crystal	space group	functional	median of the optical transition energies [eV]
tetragonal TlSb<sub>2</sub>O<sub>4</sub>Br	P4/mmm	r2SCAN+D4	5.788